the PtPd$_{5}$GeSi$_{2}$(010) surface (Amm2, orthorhombic) (film 11.2 angstroms in thickness) was studied in r²SCAN, where its N(E) within ~0.2 eV of E$_{F}$ equals 0.253 states/eV per atom.